{"compound": "KHg₂InSe₄", "space_group": "I222, #23", "method": "DFT-HSE06", "calculated bandgap [eV]": 2.25}
{"compound": "Hf₂TiS₃Se₃", "space_group": "R3, #146", "method": "r²SCAN+rVV10", "length of lattice vector a [Å]": 6.278, "unit-cell edge length c [Å]": 18.01, "volumetric mass density [g cm⁻³]": 5.979, "average nearest-neighbour interatomic distance [Å]": 2.510}
{"compound": "TiPtAuCu", "space_group": "I-4m2", "method": "DFT-PBEsol", "electronic density of states near the Fermi level (within about 0.2 eV) [states/eV per atom]": 0.804, "average electron speed at the Fermi level [10⁵ m/s]": 1.635, "VRH shear modulus G [GPa]": 70.35, "polycrystalline Young's modulus (Hill) [GPa]": 189.3, "elastic stiffness constant C11 [GPa]": 255.7, "elastic stiffness constant C12 [GPa]": 189.1}
{"compound": "Cu₂HgGeS₂Te₂", "space_group": "C2, #5", "method": "MACE-MPA-0 (machine-learned potential)", "minimum optical phonon frequency ω_min at the Γ point (imaginary modes negative) [cm-1]": 33.10}
{"compound": "Hf₂NbC₃", "space_group": "P-3m1, #164", "system": "+1.6% uniaxial strain along [0001]", "method": "DFT-HSE06", "volume per atom [Å^3/atom]": 12.1}
{"compound": "TlAlPAs", "space_group": "P-4m2, #115", "method": "DFT-PBEsol", "incompressibility [GPa]": 63}
{"compound": "ordered Cs₀.₅Rb₀.₅H₂N", "space_group": "Pm, #6", "system": "+3% biaxial strain in the (001) plane, other dimensions held", "method": "DFT-r2SCAN", "remark": "without LO-TO splitting", "highest Γ-point phonon frequency [cm-1]": 3437}
{"compound": "WSSe", "space_group": "P-3m1, #164", "system": "-2.4% biaxial strain in the (0001) plane", "method": "DFT (LDA)", "volume per atom [Å^3/atom]": 17.7}
{"compound": "TaW₂Ti", "space_group": "C2/m, #12", "method": "WC", "electronic density of states near the Fermi level (within about 0.2 eV) [states/eV per atom]": 1.145, "average electron speed at the Fermi level [10⁵ m/s]": 4.423}
{"compound": "monoclinic gallium monotelluride", "space_group": "C2/m, #12", "system": "+1.5% uniaxial strain along [010]", "method": "r²SCAN+D3(BJ)", "maximum first-shell Te–neighbour separation r_max [Å]": 2.689, "average transverse strain [%]": -0.455}
{"compound": "Ta₄CoSi", "space_group": "I422, #97", "method": "DFT-PBEsol", "electronic density of states near the Fermi level (within about 0.4 eV) [states/eV per atom]": 0.833, "ω_max(Γ) of the simulation cell [cm-1]": 429.0, "ΔH_mix relative to Ta₂Si (I4/mcm) and Ta₂Co (I4/mcm) [meV/atom]": -30.93}
{"compound": "CdHg₅Te₆", "space_group": "P3m1, #156", "system": "+1.6% uniaxial strain along [0001], other dimensions held", "method": "DFT (LDA)", "calculated bandgap [eV]": 0.00}